## monoclinic HfO$_{2}$, Sn replacing Hf complexed with Ta replacing Hf, charge 0, spin 1/2, about C1 symmetry, nucleus: Ta with 7 O at 1.92 to 2.21 Å, part of the defect, 3.45 Å from the atom with the most spin
PBEsol on HSE06 geometries results
remark: transition-metal guests' couplings missed their lab check; this charge is never the stable one; much of the isotropic part may be the PAW potential's error; the PAW potential made test molecules' isotropic parts too large; the orbital term is left out, and may be large; the isotropic part lacks core polarization
A$_{iso}$(¹⁸¹Ta): -56.9 MHz

## monoclinic ZrO$_{2}$, Al replacing Zr complexed with Ta replacing Zr, charge -1, spin 1/2, about C1 symmetry, nucleus: Ta with 7 O at 2.02 to 2.23 Å, part of the defect and with the most spin
DD-PBE0 on HSE06 geometries results
remark: transition-metal guests' couplings missed their lab check; much of the isotropic part may be the PAW potential's error; the PAW potential made test molecules' isotropic parts too large; the orbital term is left out, and may be large; the isotropic part lacks core polarization
A$_{iso}$(¹⁸¹Ta): -454 MHz